Calculated properties

With rev-vdW-DF2//r²SCAN+rVV10, we obtain for the etch step (*O)2GeF2 + HF(g) + H2O(g) → (*O)GeF3 + *OH + H2O(g) (HF breaking the Ge-O back bond, with H2O as the proton's relay; once the site has reacted with 1 HF; Ge in place of the reacting Si atom) on hydroxylated (101) face of α-cristobalite (SiO$_{2}$) bearing 4.9 Q³ silanols per nm² (1.63 nm² slab model) (remark: r2SCAN+rVV10 missed its lab check on barriers; the saddle may be that of another motion) an activation barrier (from the adsorbed state) of 0.91 eV, a transition-state energy (relative to the separated reactants) of -0.53 eV, a reverse barrier (from an intermediate) of 0.50 eV and an overall barrier (largest rise from any state to a later one, desorption included) of 1.14 eV.
Calculations on Pt on Cu's site in amorphous Cu50Zr50 (mean over sites) with PBEsol on r²SCAN geometries (remark: the same calculation in r2SCAN missed its lab check; a learned potential made the glass; some hops end in hardly any well; sites were chosen for an easy hop of the host's atom) yield an activation energy of the vacancy hop relative to Cu's own (barrier difference less binding) of 0.04 eV.
Calculations on a $\mathrm{Nb_{Al}}$ center in Al$_{2}$Pt in Fm-3m, no. 225 with optB86b-vdW on r²SCAN geometries (remark: not checked against measurements) yield a solution energy (against bulk Nb and bulk Al) of 1.54 eV.
Calculations on N on Si's site with added H near the interface of pseudomorphic Si0.75Ge0.25 on Si(001) (depth in Si$_{0.75}$Ge$_{0.25}$ = 7.9 Å, relative to interface 1) with HISS (remark: one site in one model; the passivant doesn't stay bonded at the defect; not checked against measurements) yield a passivation reaction energy (negative if exothermic) exchanging atoms with H2 molecules (Fermi level at mid-gap of Si0.75Ge0.25) of -0.50 eV.
With r²SCAN, we obtain for a Ga atom (bonded to 4 O; 3.68 Å from the defect) at an O vacancy (charge +2; the missing O was bonded to 3 Zn; nearest metals Zn at 2.1 Å, Zn at 2.7 Å, Zn at 2.7 Å, Ga at 3.2 Å and Zn at 3.3 Å) in amorphous gallium zinc oxide with an atomic Ga:Zn ratio of 1:2 (remark: such values missed their lab check; a learned potential made the glass; includes a lasting rearrangement of the glass) a quadrupole coupling C_Q of ⁷¹Ga of 12.6 MHz and a field-gradient asymmetry η of 0.61.
With PBEsol on HSE06 geometries, we obtain for the model's 3 O atoms bonded to two Hf and one Si in the amorphous SiO2 on the channel's upper face in a stack of HfO$_{2}$/SiO$_{2}$ gate stack on Si$_{0.5}$Ge$_{0.5}$(001) biaxially strained to Si (remark: atoms' shifts narrowly missed their lab check; one small model of the interface; the alloy is an ordered stand-in) a mean initial-state O 1s binding-energy shift (relative to the mean line inside the amorphous SiO2 on the channel's upper face) of 0.10 eV, a lowest initial-state O 1s binding-energy shift (relative to the mean line inside the amorphous SiO2 on the channel's upper face) of -0.09 eV and a highest initial-state O 1s binding-energy shift (relative to the mean line inside the amorphous SiO2 on the channel's upper face) of 0.37 eV.
Calculations on the aqueous cleavage of the Ge-O bond of Ge(GeH3)3-OGeH3 (a cluster model of germanium's native oxide) by F⁻ (3 added explicit waters, c(etchant) = 1 mol/L, along the associative path) with ωB97M-V/C-PCM//B3LYP-D4 (remark: this method missed its lab check; no saddle was found, so a constrained structure stands in for it) yield a Gibbs energy of the first transition state relative to the separated reactants (Ge-F forms, 25 °C) of 75.8 kJ/mol and a Gibbs energy of the second transition state relative to the separated reactants (Ge-O breaks, 25 °C) of 84.1 kJ/mol.
With RPBE//rev-vdW-DF2, we obtain for the dissociation of adsorbed SiIOCH(CH$_{3}$)$_{2}$ into adsorbed SiOCH(CH$_{3}$)$_{2}$ and adsorbed I on the Si-terminated (021) surface of C49-TiSi$_{2}$ (indexed with a < c < b) (remark: the surface itself rearranges; no saddle, as the path falls straight to the products) an energy of the proposed path's top above the adsorbed reactant of 0.26 eV.
Calculations on Zr on Hf's site next to a vacancy of O in HfO2 in Pca21 (charge -1, spin 1/2, on the O site with 4 Hf at a mean 2.18 Å, about C1 symmetry, nucleus: Hf with 7 O at 2.04 to 2.22 Å, 3.93 Å from the atom with the most spin) with HSE (remark: hardly checked against measurements for such a metal; the electron may be partly the host's own; the orbital term is left out, and may be large; the isotropic part lacks core polarization) yield a principal ¹⁷⁷Hf hyperfine value (smallest in size) of 8.21 MHz, a principal ¹⁷⁷Hf hyperfine value (middle in size) of 8.36 MHz and a principal ¹⁷⁷Hf hyperfine value (largest in size) of 9.50 MHz.
With r²SCAN+rVV10//rev-vdW-DF2, we obtain for SiCl2F2 adsorbed on Si-terminated HfSi(210) (axes b < c < a) (remark: the same calculation in rev-vdW-DF2 missed its lab check) an adsorption energy (negative if bound) of -0.61 eV and a formation energy (against HF(g), SiH4(g), HCl(g) and H2(g)) of -5.03 eV.
Calculations on a recoiling As atom in InGaAs2 (CuAu-ordered zinc blende structure, bonded to 2 Ga and 2 In, 144-atom cell at 0 K, kicked about 3° off [1-1-1], 66° from pointing at a bonded neighbour, on a line that passes 2.3 Å from the As atom 3.7 Å ahead) with r²SCAN molecular dynamics (remark: not checked against measurements) yield an energy stored in the relaxed damage (after a recoil of 10.9 eV) of 6.05 eV and an energy stored in the relaxed damage (after a recoil of 11.9 eV) of 6.17 eV.
Calculations on an O atom (bonded to 1 Ga and 2 Zn at 1.80 to 1.99 Å) in amorphous multicomponent oxide with In, Ga and Zn cations in a mole ratio of 1:3:2 (melt-quench model no. 8, without defects) with LAK on r²SCAN geometries (remark: such values missed their lab check; a learned potential made the glass) yield a quadrupole coupling C_Q of ¹⁷O of 3.50 MHz.
Calculations on the second intermediate in the aqueous cleavage of the Si-O bond of SiF3-OSiH3 (a cluster model of SiO2) by F⁻ (2 further explicit waters, etchant at 1 mol/L, associative path; at this point: adduct) with ωB97M-V/SMD//B3LYP-D4 yield a Si-O Wiberg bond order (bond to the leaving group) of 0.56, an intrinsic atomic orbital charge on the central Si of 1.98 e and an intrinsic atomic orbital charge on the leaving O of -1.03 e.
Calculations on a Zn atom (neighbours O at 2.02, 2.03, 2.05, 2.08 and 2.12 Å; nearest metal Zn at 2.92 Å; 3.69 Å from the defect) at interstitial H (charge +1; as a hydroxyl; nearest metals In at 2.7 Å, Zn at 2.7 Å, In at 2.8 Å, In at 2.9 Å and In at 3.2 Å) in amorphous In-Zn oxide (In:Zn = 5:1) with r²SCAN (remark: not checked against measurements; a learned potential made the glass; includes a lasting rearrangement of the glass; without the cell's charged background, about 0.2 eV higher per unit of positive charge; with the core hole its sign may differ) yield an initial-state Zn 1s binding-energy shift (relative to its element's mean in the defect-free film) of -0.47 eV and an initial-state Zn 1s binding-energy shift (relative to the same atom without the defect) of -0.56 eV.
Calculations on Te-substituted AlN (P63mc, N-site dopant fraction 6.25%, dopant concentration 3.0×10²¹ cm⁻³) (neutral dopants arranged periodically, fixed undoped r2SCAN cell, without spin-orbit interaction) with HSE06 on r²SCAN geometries (remark: not checked against measurements; the structure may be peculiar to so small a cell) yield a theoretical gap between the doped cell's filled and empty bands (at the sampled k-points) of 1.565 eV.
With RPBE on r²SCAN+rVV10 geometries, we obtain for one ruthenium atom on a free-standing graphene sheet with a 21.8° tilt boundary of 5- and 7-membered carbon rings (remark: the same calculation in r2SCAN+rVV10 missed its lab check) a binding energy (at its deepest site, against the free atom, positive if bound) of 1.22 eV and an energy relative to an adatom on the pristine sheet (at its deepest site) of -0.30 eV.